Simulation summary

Ba2CdTe2F2 (space group P-4m2) / DFT (PBEsol) / bulk modulus 43 GPa
Ti8NbVCo2 (space group I4/mmm), (001) in-plane biaxial strain of +3% / DFT (PBEsol) / calculated band gap 0.0 eV
Sb4O2S2TeSe (space group Cm), uniaxially strained by +2% along [010], zero transverse strain / PET-OMat-S+D3(BJ) (machine-learned potential) (remark: without LO-TO splitting) / top optical phonon 558 cm⁻¹
Li2GeSSe2 (space group Cmc21) / evGW0@r2SCAN / calculated band gap 3.7 eV
Y2ZnTiO6 (space group R-3) / MS-B86bl / volume 12 Å³ per atom
Zr4Fe2Pd2Bi3Sb (space group C2) / DFT (PBEsol) / transverse speed of sound in a polycrystal 2.435 km/s / elastic Debye temperature 296.4 K
Zr2B (space group R3m) / DFT (r2SCAN) / volume 17 Å³ per atom
Ca2SCl2 (space group P-3m1) / rVV10 (remark: without LO-TO splitting) / top optical phonon 285 cm⁻¹
ordered Hf0.5Zr0.5B2 (space group Pmmm) / DFT (PBEsol) / elastic Debye temperature 814.5 K
BaMgIn2Ge (space group Imm2) / PET-OMat-S (machine-learned potential) (remark: without LO-TO splitting) / top optical phonon 194 cm⁻¹
SnPbGe3Si3 (space group Pm) / SevenNet-0 (machine-learned potential) / transverse speed of sound in a polycrystal 1.706 km/s / elastic Debye temperature 193.3 K
Cs6OTe2 (space group P-3m1) / DFT (PBEsol) (remark: without LO-TO splitting) / top optical phonon 219 cm⁻¹
NaLuTe2 (space group R-3m) / DFT (r2SCAN) (remark: without LO-TO splitting) / top optical phonon 160 cm⁻¹
C15 TiCo2 (space group Fd-3m), +1% biaxial strain in the (110) plane / rSCAN / density of states within about 0.2 eV of the Fermi level 1.363 states/eV per atom
Sc4Au3Tl (space group R-3m), at 3 GPa / DFT (r2SCAN) / density of states within about 0.2 eV of the Fermi level 0.686 states/eV per atom
CaLaPd2As2 (space group P-3m1), ε_[11-20] = +2.4%, uniaxial / DFT (PBEsol) (remark: doubtful) / energy relative to the unstrained cell 3.556 meV/atom